Calculated properties

compound  symmetry  system  theory  net spin on the atom (in its Voronoi cell) [electrons]
Si2N2O (disilicon dinitride oxide)  Cmc2_1  C substituting for N adjacent to antisite N on the O sublattice, charge +1, spin 1/2, about C1 symmetry, nucleus: Si with 3 N at 1.65 to 1.71 Å and 1 C at 1.83 Å, 1.71 Å from the atom with the most spin  PBEsol on HSE06 geometries  0.035